Computed values

r2SCAN+SOC predicts that the neutral magnesium self-interstitial in trigonal AuMgBa (No. 157) (vs. pure elements, 27 atoms/cell) (remark: doubtful: it includes the strain energy of another functional's geometry) has a formation energy of 1.25 eV.
SevenNet-0 (machine-learned potential) gives the neutral lead self-interstitial in trigonal PbSrTeO6 (No. 149) (vs. pure elements, 27 atoms/cell) a formation energy of 0.29 eV.
DFT (PBEsol) gives neutral antisite gold on the palladium sublattice in orthorhombic Ag5Au2Pd (No. 55) (vs. pure elements, 32 atoms/cell) a formation energy of 0.16 eV.
r2SCAN-L predicts that a neutral Au vacancy (site 4 of 4) in Au4In3Sb3 (P3m1) (30-atom cell, from the pure elements) (remark: doubtful: it includes the strain energy of another functional's geometry) has a formation energy of 0.10 eV.
DFT (PBEsol) predicts that the neutral scandium self-interstitial in tetragonal Mn2Sc2CSi2 (No. 139) (vs. pure elements, 35 atoms/cell) has a formation energy of 3.52 eV.
r2SCAN meta-GGA gives neutral antisite palladium on the yttrium sublattice (site 1 of 2) in tetragonal InPd12Y3 (No. 123) (vs. pure elements, 32 atoms/cell) a formation energy of 3.63 eV.
r2SCAN meta-GGA predicts that a neutral Co-on-Si antisite in TaCoSi (Pnma) (24-atom cell, from the pure elements) has a formation energy of 2.61 eV.
r2SCAN meta-GGA predicts that neutral antisite titanium on the cobalt sublattice (next to 5 Co, 1 Ni and 7 Ti) in monoclinic NiCo6Ti5 (No. 12) (vs. pure elements, 24 atoms/cell) (remark: doubtful) has a formation energy of 0.47 eV.
r2SCAN+D3(BJ)-ATM predicts that a neutral phosphorus vacancy (site 1 of 3) in monoclinic GaIn5P6 (No. 5) (vs. pure elements, 36 atoms/cell) has a formation energy of 2.85 eV.
SOGGA gives neutral hydrogen at an interstitial site in trigonal Cd2MgSe2Te (No. 156) (vs. pure elements, 24 atoms/cell) a formation energy of 1.77 eV.
rev-vdW-DF2 predicts that neutral antisite sulfur on the tellurium sublattice in hexagonal WMoS2Te2 (No. 187) (vs. pure elements, 24 atoms/cell) has a formation energy of -1.48 eV.
r2SCAN+D3(BJ) gives a neutral yttrium vacancy (site 4 of 4) in yttrium aluminium monoclinic (YAM) (vs. pure elements, 60 atoms/cell) a formation energy of 15.36 eV.
HSE06 hybrid DFT predicts that a neutral Sb-on-Al antisite (site 3 of 6) in Al6AsSb5 (Cm) (48-atom cell, from the pure elements) has a formation energy of 2.17 eV.
rVV10 gives a neutral Se vacancy (site 1 of 4) in HfZr2TaSe8 (C2/m) (24-atom cell, from the pure elements) a formation energy of 3.55 eV.
AM05 predicts that a neutral platinum vacancy in monoclinic Ga2PtRh3 (No. 10) (vs. pure elements, 24 atoms/cell) (remark: doubtful: it includes the strain energy of another functional's geometry) has a formation energy of 2.12 eV.
MACE-MPA-0 (machine-learned potential) predicts that neutral carbon at an interstitial site in tetragonal Ta2Ba3O7 (No. 139) (vs. pure elements, 24 atoms/cell) has a formation energy of 2.11 eV.
PET-OMat-S (machine-learned potential) gives a neutral silver vacancy in tetragonal AgAuHf (No. 129) (vs. pure elements, 24 atoms/cell) a formation energy of 0.74 eV.
r2SCAN meta-GGA predicts that neutral lithium at an interstitial site in monoclinic GeSi4C5 (No. 5) (vs. pure elements, 40 atoms/cell) has a formation energy of 2.25 eV.
r2SCAN meta-GGA gives a neutral indium vacancy (site 2 of 2) in trigonal Al3In2Sc3N8 (No. 156) (vs. pure elements, 48 atoms/cell) a formation energy of 6.26 eV.
r2SCAN+rVV10 predicts that the neutral silicon self-interstitial in orthorhombic Ti5GeSi2 (No. 40) (vs. pure elements, 32 atoms/cell) has a formation energy of -0.26 eV.
DFT (PBEsol) predicts that the neutral copper self-interstitial in monoclinic CuAg2Au5 (No. 12) (vs. pure elements, 32 atoms/cell) has a formation energy of 1.97 eV.
PET-OMAD-S (machine-learned potential) gives a neutral silicon vacancy (site 3 of 4) in monoclinic Sn4Si4CGe7 (No. 6) (vs. pure elements, 32 atoms/cell) a formation energy of 0.99 eV.
optB88-vdW gives a neutral gallium vacancy (next to 2 Ga and 10 Sc) in orthorhombic Ga3Sc7N2 (No. 65) (vs. pure elements, 24 atoms/cell) (remark: doubtful: it includes the strain energy of another functional's geometry) a formation energy of 2.88 eV.
r2SCAN meta-GGA gives a neutral Cr vacancy in Cr2FeRhN (P4/mmm) (30-atom cell, from the pure elements) (remark: doubtful) a formation energy of 1.29 eV.